DFT results

Calculations on YRuAl4 intermetallic [Pmma] with r²SCAN yield a ⟨V_Bader⟩(Y) of 16.5 Å³, a ⟨V_Bader⟩(Ru) of 37.4 Å³ and a ⟨V_Bader⟩(Al) of 13.6 Å³.
With r²SCAN, we obtain for Ti6AuAl5 intermetallic [P2/m] a ⟨V_Bader⟩(Ti) of 12.5 Å³, a ⟨V_Bader⟩(Au) of 27.7 Å³ and a ⟨V_Bader⟩(Al) of 18.4 Å³.
Calculations on SnHSe2 [Pm] with r2SCAN+rVV10 yield a ⟨V_Bader⟩(Sn) of 23.1 Å³, a ⟨V_Bader⟩(H) of 6.3 Å³ and a ⟨V_Bader⟩(Se) of 34.8 Å³.
Calculations on C3H14F2N2O13S2U2 [P21] with r2SCAN+rVV10 yield a ⟨V_Bader⟩(F) of 13.6 Å³.
With r²SCAN, we obtain for Mg3ZrIr4 intermetallic [Im-3m] a ⟨V_Bader⟩(Mg) of 4.9 Å³, a ⟨V_Bader⟩(Zr) of 11.6 Å³ and a ⟨V_Bader⟩(Ir) of 24.4 Å³.
With r2SCAN+U, we obtain for ZnCoF4 [C2/c] a ⟨V_Bader⟩(Zn) of 8.7 Å³, a ⟨V_Bader⟩(Co) of 9.6 Å³ and a ⟨V_Bader⟩(F) of 11.8 Å³.
Calculations on Sc6Mg2Fe intermetallic [Amm2] with r²SCAN yield a ⟨V_Bader⟩(Sc) of 18.1 Å³, a ⟨V_Bader⟩(Mg) of 33.1 Å³ and a ⟨V_Bader⟩(Fe) of 33.8 Å³.
Calculations on Cs3Mo4O4(PO4)3 [P1] with r2SCAN+U yield a ⟨V_Bader⟩(Cs) of 38.4 Å³, a ⟨V_Bader⟩(Mo) of 12.0 Å³, a ⟨V_Bader⟩(P) of 2.9 Å³ and a ⟨V_Bader⟩(O) of 16.2 Å³.
Calculations on yttrium scandium hafnium arsenide (YSc2HfAs4) [P2/m] with r²SCAN yield a ⟨V_Bader⟩(Y) of 14.7 Å³, a ⟨V_Bader⟩(Sc) of 11.2 Å³, a ⟨V_Bader⟩(Hf) of 14.6 Å³ and a ⟨V_Bader⟩(As) of 29.4 Å³.
Calculations on Ba4Au3In intermetallic [Pmm2] with r²SCAN yield a ⟨V_Bader⟩(Ba) of 31.6 Å³, a ⟨V_Bader⟩(Au) of 38.9 Å³ and a ⟨V_Bader⟩(In) of 40.3 Å³.
With r²SCAN, we obtain for Sc3Ag2Ga3 intermetallic [Cmcm] a ⟨V_Bader⟩(Sc) of 12.5 Å³, a ⟨V_Bader⟩(Ag) of 23.6 Å³ and a ⟨V_Bader⟩(Ga) of 22.3 Å³.
With r2SCAN+U, we obtain for potassium scandium plutonium bromide (KScPuBr6) [P-31c] a ⟨V_Bader⟩(K) of 23.1 Å³, a ⟨V_Bader⟩(Sc) of 10.9 Å³, a ⟨V_Bader⟩(Pu) of 24.4 Å³ and a ⟨V_Bader⟩(Br) of 42.9 Å³.
With r2SCAN+U, we obtain for KNi3AlSi3O10(OH)2 [P1] a ⟨V_Bader⟩(K) of 21.2 Å³, a ⟨V_Bader⟩(Ni) of 8.6 Å³, a ⟨V_Bader⟩(Al) of 3.5 Å³, a ⟨V_Bader⟩(H) of 3.1 Å³, a ⟨V_Bader⟩(Si) of 2.8 Å³ and a ⟨V_Bader⟩(O) of 15.3 Å³.
Calculations on Tl2Mg(CO3)2 [R-3] with r2SCAN+rVV10 yield a ⟨V_Bader⟩(Tl) of 29.8 Å³, a ⟨V_Bader⟩(Mg) of 4.6 Å³, a ⟨V_Bader⟩(C) of 3.2 Å³ and a ⟨V_Bader⟩(O) of 14.2 Å³.
Calculations on C16H15FN2Pd [C2/c] with r2SCAN+rVV10 yield a ⟨V_Bader⟩(N) of 12.9 Å³, a ⟨V_Bader⟩(H) of 6.2 Å³, a ⟨V_Bader⟩(Pd) of 18.4 Å³, a ⟨V_Bader⟩(C) of 11.3 Å³ and a ⟨V_Bader⟩(F) of 15.8 Å³.
With r²SCAN, we obtain for iron germanide (Fe5Ge) [P-3m1] a ⟨V_Bader⟩(Fe) of 11.4 Å³ and a ⟨V_Bader⟩(Ge) of 14.7 Å³.
With r²SCAN, we obtain for rubidium iron zirconium sulfide (RbFeZrS3) [Cmcm] a ⟨V_Bader⟩(Rb) of 26.7 Å³, a ⟨V_Bader⟩(Fe) of 12.3 Å³, a ⟨V_Bader⟩(Zr) of 12.9 Å³ and a ⟨V_Bader⟩(S) of 28.7 Å³.
Calculations on calcium zirconium iodide (CaZrI6) [C2/c] with r2SCAN+rVV10 yield a ⟨V_Bader⟩(Ca) of 14.3 Å³, a ⟨V_Bader⟩(Zr) of 14.3 Å³ and a ⟨V_Bader⟩(I) of 49.5 Å³.
With r²SCAN, we obtain for Sc5Ni6Al intermetallic [Immm] a ⟨V_Bader⟩(Sc) of 10.5 Å³, a ⟨V_Bader⟩(Ni) of 19.4 Å³ and a ⟨V_Bader⟩(Al) of 10.1 Å³.
Calculations on Fr2NaSbBr6 [Fm-3m] with r2SCAN+rVV10 yield a ⟨V_Bader⟩(Fr) of 44.8 Å³, a ⟨V_Bader⟩(Na) of 9.0 Å³, a ⟨V_Bader⟩(Sb) of 19.6 Å³ and a ⟨V_Bader⟩(Br) of 40.2 Å³.
Calculations on RhSnSbO6 [P42nm] with r²SCAN yield a ⟨V_Bader⟩(Rh) of 11.9 Å³, a ⟨V_Bader⟩(Sn) of 9.8 Å³, a ⟨V_Bader⟩(Sb) of 9.2 Å³ and a ⟨V_Bader⟩(O) of 12.1 Å³.
With r2SCAN+U+rVV10, we obtain for rubidium potassium manganese chloride (Rb3KMn2Cl8) [P-3m1] a ⟨V_Bader⟩(Rb) of 31.6 Å³, a ⟨V_Bader⟩(K) of 18.6 Å³, a ⟨V_Bader⟩(Mn) of 14.0 Å³ and a ⟨V_Bader⟩(Cl) of 38.2 Å³.
Calculations on ZrFePt2 intermetallic [P4/mmm] with r²SCAN yield a ⟨V_Bader⟩(Zr) of 11.9 Å³, a ⟨V_Bader⟩(Fe) of 11.9 Å³ and a ⟨V_Bader⟩(Pt) of 19.4 Å³.
With r2SCAN+rVV10, we obtain for La4BiSbTe2 [P2/m] a ⟨V_Bader⟩(La) of 24.8 Å³, a ⟨V_Bader⟩(Bi) of 45.7 Å³, a ⟨V_Bader⟩(Sb) of 44.6 Å³ and a ⟨V_Bader⟩(Te) of 44.0 Å³.